Calculated properties

At the EV93 level, Cu4ZnAl in C2/m shows a D(E) averaged from about 0.2 eV below to about 0.2 eV above EF of 0.267 states/eV per atom. According to PET-MAD-S 1.6+D3(BJ) (machine-learned potential), Ba2MgSO6 in Fm-3m has a volume per atom of 11.7 Å^3/atom. According to PBEsol, Zn substituting for Pd in Pd2B in Pnnm (1 in 16) has an energy of substitution of 1.13 eV. At the OFR2 level, a Ca-on-Sr substitution (Ca_Sr) in SrPtPd2As in C2/m (1/6 substitution) shows a D(E) averaged from about 0.4 eV below to about 0.4 eV above EF of 0.459 states/eV per atom. At the MACE-MPA-0 (machine-learned potential) level, Pd3NiS4 in P42/m shows a C44 of 21.77 GPa, a Hill-averaged Poisson ratio of 0.377, a polycrystalline longitudinal elastic wave velocity vl of 4.994 km s⁻¹, an isotropic aggregate VS of 2.222 km s⁻¹ and a Debye characteristic temperature from elastic data of 288.2 K. According to r2SCAN, Ir3Rh3Co10 in C2 has a mass per unit volume of 12.32 g/cc, a nearest-neighbor distance averaged over all atoms of 2.557 Å, a lattice parameter along the a axis of 5.171 Å, a unit-cell edge length b of 14.86 Å, a lattice constant c of 5.172 Å and a ∠(a, c) of the conventional cell of 90.22 degrees. At the BLYP level, the Y2AuSi2 (100) surface in P4/mbm (13.6 Å thin film) shows a D(E) averaged from about 0.2 eV below to about 0.2 eV above EF of 0.531 states/eV per atom. According to PBEsol, ordered Na0.5Li0.5Mg2InSe4 in Pm (remark: doubtful) has a directionally averaged hole effective mass (harmonic mean) of 0.808 m₀. At the HSE06 level, the (110) surface of Ti5In4 in I4/mmm (21.4 Å film) shows a calculated bandgap of 0.00 eV. At the r2SCAN level, CaCo2SiP in I4mm shows a lattice parameter along the a axis of 3.802 Å and a lattice constant c of 9.792 Å. According to r2SCAN+rVV10, Cd substituting for Tl in Tl2ZrBr6 in R-3 (1 in 8) has a calculated largest energy gap near the Fermi level of 2.000 eV and a calculated E_LUMO − E_HOMO of 0.497 eV. According to BEEF-vdW, the Zr2TiAu (110) surface in P4/mmm (4.4 Å thin film) has a WF of 3.98 eV. According to HSE06, the LiP (010) surface in P21/c (4.9 Å thin film) has a calculated direct band gap of 0.493 eV. According to WC, Ru substituting for As in InAsS4 in I-4 (1 in 5) has a total spin moment ms of the cell of 1 μ_B and a largest local spin magnetic moment μ_spin of 0.427 μ_B. According to r2SCAN, MgZr5In6 in P-1 has a D(E) averaged from about 0.4 eV below to about 0.4 eV above EF of 0.542 states/eV per atom. At the HSEsol+SOC level, the (11-20) surface of InAl3N4 in R3m (4.8 Å film) shows a calculated direct band gap of 2.029 eV.